Computed values

r²SCAN run on cobalt oxyfluoride (P4₁2₁2, no. 92), 90-degree spiral spin configuration finished: max. atomic spin moment ms = 1.871 Bohr magnetons, relative energy vs. the run started with all spins parallel = -57.09 meV per Co atom
LDA run on RbCuMnTe₂ (I-4m2, no. 119) finished: max. atomic spin moment ms = 4.006 Bohr magnetons
PBEsol run on GdInS2 (R-3m) finished: max. atomic spin moment ms = 6.772 Bohr magnetons
PBEsol run on ScMnAsO (P4/nmm), spins up-up-down-down finished: max. atomic spin moment ms = 2.090 Bohr magnetons, density of states within about 0.4 eV of the Fermi energy = 0.474 states/eV per atom